First-principles data

With r²SCAN, we obtain for TiCo2Al3 (P4/mmm) an average DOS within approximately ±0.4 eV of the Fermi level of 0.542 states/eV per atom.

Calculations on C substituting for P in Al2NP (Pmc21) (25% C) with HSE yield a computed largest gap near EF of 0.931 eV and a computed energy separation between the highest filled and lowest empty states of 0.000 eV.

With HISS, we obtain for the C_i⁰ defect in Ca4HfNb3N8 (R-3m, #166) (32-atom cell) an average DOS within approximately ±0.4 eV of the Fermi level of 0.154 states/eV per atom.

Calculations on the Zn_Al defect in MgY2Al (P4/mmm, #123) (1 in 8) with r²SCAN yield a substitution energy E_sub of 0.38 eV.